DFT results

According to r²SCAN, Hf3NbN (Pm-3m) has a computed band gap of 0.0 eV.
At the r²SCAN level, monoclinic Nb12O29 (+0.8% biaxial strain parallel to (100)) shows a computed band gap of 0.0 eV.
According to BEEF-vdW, NaHS (P21/m) has a volume of 18 Å³ per atom.
At the GGA-PBEsol level, UCo5Si3 (P4/mmm) shows a volume of 12 Å³ per atom.